Formula  Space group  Case  Theory  Remark  Result
cubic Pt3Yb  Pm-3m  substitutional Ir impurity at the Pt site, 1/24 substitution  PBEsol  -  lattice constant a 4.036 Å; mean distance from the doped site to its 12 nearest neighbours 2.840 Å; change in volume per atom -0.248 %
tetragonal ordered SrMg0.5Zn0.5  P4/mmm  -  PBEsol  -  density of states within about 0.4 eV of the Fermi level 0.783 states/eV per atom; shear modulus (Hill average) 14.63 GPa; Young's modulus (Hill average) 36.45 GPa; elastic constant C11 39.18 GPa; elastic constant C12 15.20 GPa; elastic constant C13 19.27 GPa
CoPdSi4  R-3m  neutral Pd vacancy, 24-atom cell, from the pure elements  HSE06  doubtful: it includes the strain energy of another functional's geometry  formation energy 3.04 eV
NaLiPo  P4/nmm  neutral Na-on-Li antisite, 24-atom cell, from the pure elements  WC  -  formation energy 0.47 eV